{"formula": "MgCdMn4S2Se4", "sg": "P1", "xc": "MACE-MPA-0 (machine-learned potential)", "remark": "not the ground state", "lowest zone-centre optic mode frequency (negative when imaginary) [1/cm]": 41.51}
{"formula": "Y6GeTe3Se2", "sg": "#12", "xc": "MACE-MPA-0 (machine-learned potential)", "lowest zone-centre optic mode frequency (negative when imaginary) [1/cm]": 61.45}
{"formula": "Sr4IrAg3", "sg": "#166", "xc": "HSE06", "lowest zone-centre optic mode frequency (negative when imaginary) [1/cm]": 43.42}
{"formula": "LaGaN2", "sg": "P3121", "xc": "MACE-MPA-0 (machine-learned potential)", "lowest zone-centre optic mode frequency (negative when imaginary) [1/cm]": 66.07}